Simulation summary

SiH4 adsorbate on Ir(111) precovered with acetylacetonate (acac) at an areal density of 1.9 nm⁻², 1.61 nm² cell, acac: acetylacetonate | rev-vdW-DF2 (remark: an adsorbed state may be short-lived; it may split as it lands) | Si-H bond length of the adsorbed species 1.49 Å